Calculated properties

Nb3TaBi2Ge4Sb2 [I4mm] was studied in r2SCAN meta-GGA (remark: doubtful: it includes the strain energy of another functional's geometry), where its mixing enthalpy with respect to P4mm BiNb2Ge2Sb and P4mm BiTa2Ge2Sb equals -2.754 meV atom⁻¹.